Simulation summary

[DFT (LDA)] BaSr₂Nb₂O₈ in R3m, rhombohedral (remark: doubtful: it includes the strain energy of another functional's geometry): formation energy = -3.28 eV/atom
[hybrid DFT (HSE06)] strontium trisulfide (SrS₃) in Aea2, orthorhombic, (010) facet, 16.1 Å thick layer: ionization energy = 5.57 eV
[DFT (r2SCAN)] IrRh2Co5 in C2221: net magnetic moment = 1.61 μB/atom
[rVV10] MnPd₂O₆ in P3̄1m, trigonal: bulk modulus = 76 GPa